Formula & Symmetry & Case & Theory & E_surf [J m-2] \\
\hline
tetragonal Tl₂SeCl₂Br₄ & I4/m & (101) face, 17.4 Å slab & MACE-MPA-0 (machine-learned potential) & 0.0 \\